First-principles data

With r2SCAN+rVV10, we obtain for CuHg₂AlTe₄ (space group Pmn2₁) a volume per atom of 30.6 Å3/atom.